Calculated properties

formula & space group & case & method & remark & result \\
\hline
BaSe$_3$ & P-42$_1$m & $\mathrm{O_{Se}}$ defect, lattice site 4e (0.19, 0.69, 0.48), growth environment where the defect forms most readily & r²SCAN+rVV10 with HSE06 band edges & - & E$_f$(q = +2, E$_F$ = E$_{VBM}$) 1.05 eV; E$_f$(q = +1, E$_F$ = E$_{VBM}$) 0.84 eV; E$_f$(q = 0, E$_F$ = E$_{VBM}$) 1.18 eV; E$_f$(q = -1, E$_F$ = E$_{VBM}$) 3.10 eV; E$_f$(q = -2, E$_F$ = E$_{VBM}$) 4.53 eV \\
Ca2Ge7O16 & P-4b2 & Pm on Ca's site, in the growth that favours it most & r²SCAN with HSE06 band edges & further charges may be stable & E$_f$(q = +1, E$_F$ = E$_{VBM}$) -3.38 eV \\